ZrO2 with the monoclinic P21/c structure and 3.12% cationic substitution by Ti, stress-free, Zr31TiO64 SQS supercell, one configuration
functional: r2SCAN+rVV10
⟨ε^S⟩, static relative permittivity: 20.5
lowest principal clamped static permittivity ε^S: 16.4
intermediate principal clamped static permittivity ε^S: 21.6
largest principal low-frequency dielectric constant, clamped (fixed strain): 23.5

perovskite SrTiO3, (110) film at +2% biaxial strain, space group Cc, pseudocubic axes a ≤ b, single domain at 0 K and fixed strain
functional: r2SCAN+rVV10 with PBEsol's Born charges and ε∞
remark: this method missed its lab check; the cell is polar, so this may be a frozen ferroelectric's response; omits the quantum motion that keeps real SrTiO3 non-polar
average static dielectric constant: 114
out-of-plane static dielectric constant: 117
static dielectric constant along a: 131
total (electronic + ionic) dielectric constant along b: 131
static dielectric constant along c: 80.6

monoclinic (P21/c) Hf0.5Zr0.5O2, clamped to the polar phase's (001) plane at -1% biaxial strain, in its own lowest orientation, one quasi-random Hf16Zr16O64 cell
functional: LDA
remark: not checked against measurements
⟨ε^S⟩, static relative permittivity: 18.0
clamped out-of-plane static dielectric constant with the long axis normal to the film and the 2-fold axis in-plane: 15.0
orientationally averaged ε∞: 5.17
lowest principal clamped static permittivity ε^S: 14.8
intermediate principal clamped static permittivity ε^S: 18.9
largest principal low-frequency dielectric constant, clamped (fixed strain): 20.2

monoclinic (P21/c) ZrO2 with La on 12.5% of the cation sites and compensating vacancies on 3.12% of the O sites, with the dopants filling adjacent cation planes in turn, normal to the polar phase's a axis, relaxed lattice, Zr28La4O62 simulation cell
functional: PBEsol
⟨ε^S⟩, static relative permittivity: 22.1
lowest principal clamped static permittivity ε^S: 18.6
intermediate principal clamped static permittivity ε^S: 23.1
largest principal low-frequency dielectric constant, clamped (fixed strain): 24.5

Hf0.5Zr0.5O2 in the tetragonal P42/nmc structure with B replacing 6.25% of the cations, charge-balanced by vacancies on 1.56% of the O sites, stress-free, Hf15Zr15B2O63 SQS supercell, one configuration
functional: LDA
remark: the same calculation in r2SCAN+rVV10 missed its lab check; the tetragonal cell is distorted, and is tetragonal only on average
⟨ε^S⟩, static relative permittivity: 33.6
lowest principal clamped static permittivity ε^S: 27.5
intermediate principal clamped static permittivity ε^S: 29.6
largest principal low-frequency dielectric constant, clamped (fixed strain): 43.7

ZrO2 in the monoclinic P21/c phase with cation-site fractions of 6.25% Gd and 3.12% Si and a compensating O-site vacancy fraction of 1.56%, stress-free, Zr29Gd2SiO63 SQS supercell, one configuration
functional: HSE06
⟨ε^S⟩, static relative permittivity: 19.3
lowest principal clamped static permittivity ε^S: 16.7
intermediate principal clamped static permittivity ε^S: 19.3
largest principal low-frequency dielectric constant, clamped (fixed strain): 22.0

Hf0.5Zr0.5O2 with the monoclinic P21/c structure and 6.25% cationic substitution by Ce, epitaxial constraint: polar phase (111), biaxial strain +3%, orientation of lowest energy for this phase, 1 SQS, Hf15Zr15Ce2O64
functional: LDA
remark: not checked against measurements
⟨ε^S⟩, static relative permittivity: 20.9
clamped out-of-plane static dielectric constant, long axis tilted ~55° and 2-fold axis ~55° from the film normal, the normal lying within the obtuse angle: 21.0
orientationally averaged ε∞: 5.44
lowest principal clamped static permittivity ε^S: 17.4
intermediate principal clamped static permittivity ε^S: 21.8
largest principal low-frequency dielectric constant, clamped (fixed strain): 23.4

O-deficient, Ga-doped monoclinic ZrO2 (P21/c), 12.5% of cation sites holding Ga and 3.12% of O sites empty for charge neutrality, epitaxial constraint: polar phase (111), biaxial strain +2%, orientation of lowest energy for this phase, 1 SQS, Zr28Ga4O62
functional: LDA
remark: not checked against measurements
⟨ε^S⟩, static relative permittivity: 20.5
clamped out-of-plane static dielectric constant, long axis tilted ~55° and 2-fold axis ~55° from the film normal, the normal lying within the obtuse angle: 21.3
orientationally averaged ε∞: 5.31
lowest principal clamped static permittivity ε^S: 18.2
intermediate principal clamped static permittivity ε^S: 21.1
largest principal low-frequency dielectric constant, clamped (fixed strain): 22.4

polar orthorhombic (Pca21) HfO2 with Y on 6.25% of the cation sites and compensating vacancies on 1.56% of the O sites, with the dopants filling adjacent cation planes in turn, normal to the polar phase's c axis, stress-free, Hf30Y2O63 cell
functional: LDA
⟨ε^S⟩, static relative permittivity: 21.4
clamped static relative permittivity along a (long axis): 19.2
static dielectric tensor component ε22 at constant strain: 22.9
low-frequency dielectric constant along [001], the polar axis, at constant strain: 22.1

Sr-site co-doped Ruddlesden-Popper Sr3Ti2O7 (1 La + 1 Na per 2-formula-unit cell), lowest arrangement found, stress-free, space group P1, the ideal Ruddlesden-Popper cell's axes a ≤ b, single domain at 0 K and fixed strain
functional: LDA
remark: the same calculation in r2SCAN+rVV10 missed its lab check; the cell is polar, so this may be a frozen ferroelectric's response
average static dielectric constant: 69.2
static dielectric constant along a: 97.2
total (electronic + ionic) dielectric constant along b: 89.4
static dielectric constant along c: 21.1

O-deficient, Sr-doped monoclinic Hf0.5Zr0.5O2 (P21/c), 3.12% of cation sites holding Sr and 1.56% of O sites empty for charge neutrality, epitaxial constraint: polar phase (001), biaxial strain -2%, orientation of lowest energy for this phase, 1 SQS, Zr16Hf15SrO63
functional: LDA
remark: not checked against measurements
⟨ε^S⟩, static relative permittivity: 17.7
clamped out-of-plane static dielectric constant with the long axis normal to the film and the 2-fold axis in-plane: 15.2
orientationally averaged ε∞: 5.13
lowest principal clamped static permittivity ε^S: 15.0
intermediate principal clamped static permittivity ε^S: 18.6
largest principal low-frequency dielectric constant, clamped (fixed strain): 19.6

O-deficient, Ga-doped monoclinic Hf0.5Zr0.5O2 (P21/c), 18.8% of cation sites holding Ga and 4.69% of O sites empty for charge neutrality, stress-free, Hf13Zr13Ga6O61 SQS supercell, one configuration
functional: PBEsol
remark: the cell is held, and may deform if free
⟨ε^S⟩, static relative permittivity: 18.5
lowest principal clamped static permittivity ε^S: 16.8
intermediate principal clamped static permittivity ε^S: 18.9
largest principal low-frequency dielectric constant, clamped (fixed strain): 19.8

tetragonal (P42/nmc) Hf0.5Zr0.5O2 with Ga on 6.25% of the cation sites and compensating vacancies on 1.56% of the O sites, clamped to the polar phase's (001) plane at -3% biaxial strain, in its own lowest orientation, one quasi-random Hf15Zr15Ga2O63 cell
functional: PBEsol
remark: the same calculation in r2SCAN+rVV10 missed its lab check
⟨ε^S⟩, static relative permittivity: 44.4
total (electronic + ionic) out-of-plane dielectric constant at fixed strain, with the fourfold axis normal to the film: 18.9
lowest principal clamped static permittivity ε^S: 18.9
intermediate principal clamped static permittivity ε^S: 47.1
largest principal low-frequency dielectric constant, clamped (fixed strain): 67.1

Hf0.5Zr0.5O2 with the monoclinic P21/c structure and 3.12% cationic substitution by Si, stress-free, Zr16Hf15SiO64 SQS supercell, one configuration
functional: HSE06
⟨ε^S⟩, static relative permittivity: 17.8
lowest principal clamped static permittivity ε^S: 15.2
intermediate principal clamped static permittivity ε^S: 18.2
largest principal low-frequency dielectric constant, clamped (fixed strain): 20.2

tetragonal P42/nmc phase of Hf0.5Zr0.5O2 with Si on 3.12% of the cation sublattice and charge-uncompensated vacancies on 3.12% of the O sublattice, stress-free, Zr16Hf15SiO62 SQS supercell, one configuration
functional: HSE06
remark: the same calculation in r2SCAN+rVV10 missed its lab check; the tetragonal cell is distorted, and is tetragonal only on average
⟨ε^S⟩, static relative permittivity: 33.2
lowest principal clamped static permittivity ε^S: 19.3
intermediate principal clamped static permittivity ε^S: 37.2
largest principal low-frequency dielectric constant, clamped (fixed strain): 43.1

rutile cell of 8 TiO2 formula units with 1 Ti replaced with Mg and 1 O atom removed, (110) film commensurately strained to a RuO2 substrate, minimum-energy configuration among those examined, P1, ideal rutile axes ordered a ≤ b, single domain, 0 K, all strains held constant
functional: r2SCAN+rVV10 with PBEsol's Born charges and ε∞
remark: this method missed its lab check; for one orientation of the dopants; the cell is polar, so this may be a frozen ferroelectric's response; undoped rutile TiO2 comes out much too soft
average static dielectric constant: 126
out-of-plane static dielectric constant: 96.6
static dielectric constant along a: 97.5
total (electronic + ionic) dielectric constant along b: 91.6
static dielectric constant along c: 190